Compound  Symmetry  Case  Theory  Remark  Result
monoclinic CdAsSe2Br  C2/m  Ge_As center  r2SCAN+rVV10, against HSE06's band edges  -  defect's donor level, below the conduction-band bottom 1.07 eV; defect's acceptor level, above the valence-band top 0.40 eV; defect's deepest level, from the nearer band edge 0.40 eV
monoclinic Ti8Mo3N12  C2/m  -  r2SCAN  -  formation energy -1.5 eV/atom
orthorhombic Zn3CoSe4(100)  Pmc2_1  -  r2SCAN  -  surface energy 0.5 J/m2
tetragonal AgHg2BS4  I-42m  -  an optimally tuned hybrid with spin-orbit coupling  -  theoretical band gap 1.4 eV
cubic LiCuTe  F-43m  -  r2SCAN+rVV10  -  shear modulus 36 GPa; Young's modulus 89 GPa
monoclinic CuAlZrSiN4  Pc  C_N center  the study of a defect (r2SCAN, against HSE06's band edges)  -  defect's formation energy in mid-gap, under the growth that favours it 3.51 eV
monoclinic Tl2W2O7  P2_1/c  -  r2SCAN  -  static dielectric constant 28
monoclinic NaLiSc2Hf4S12  C2/m  -  r2SCAN  -  volume 23 Å³/atom
Mn3Os4Si  Im-3m  (110) surface, slab: large  RPBE  -  adsorption energy of N by RPBE -0.97 eV; adsorption energy of O by RPBE -0.74 eV; adsorption energy of N less that of O by RPBE -0.23 eV
monoclinic IrOsSbTeSeS(001)  P2_1  -  r2SCAN+rVV10  -  surface energy 1.1 J/m2
Os2SnSi3  C2221  -  r2SCAN  -  shear modulus 91 GPa; Young's modulus 233 GPa
ZnSi2N2  Cmc21  (100) surface  r2SCAN  -  work function 4.0 eV
orthorhombic CaYGaSe4(111)  Pnma  -  r2SCAN+rVV10  -  surface energy 0.7 J/m2
Cs2Rb2PdTe2Cl2  Cmcm  (021) surface  r2SCAN+rVV10  may be polar  surface energy 0.4 J/m2
rhombohedral Al7Te10  R32  no spin  r2SCAN+rVV10  -  formation energy -0.5 eV/atom
zinc-blende germanium carbide  -  -  r2SCAN+rVV10  -  formation energy 0.3 eV/atom
CaThB4C2  R-3m  (10-14) surface  r2SCAN  -  surface energy 1.3 J/m2
hexagonal (CO2)(BCl3)  P6_3/mmc  -  r2SCAN+rVV10  -  density 1.71 g/cm³; cohesive energy 4.62 eV/atom
trigonal NaTl5Sr9O12  P31m  -  r2SCAN+rVV10  -  shear modulus 27 GPa; Young's modulus 68 GPa
In2Zr7N8  P-6m2  (0001) surface  r2SCAN  -  work function 3.8 eV
cubic Li6OTe2  Fm-3m  -  r2SCAN  -  bulk modulus 28 GPa
Y2Re3Ir  R-3m  (0001) surface  r2SCAN  -  work function 2.6 eV
tetragonal La4ZnO4TeSe2  I-4m2  As_Se center  the study of a defect (r2SCAN, against HSE06's band edges, with one trapped carrier's self-interaction removed)  -  defect's formation energy in mid-gap, under the growth that favours it 0.24 eV
rhombohedral Hf2RhPdSnAs(11-20)  R3m  -  r2SCAN  -  surface energy 1.8 J/m2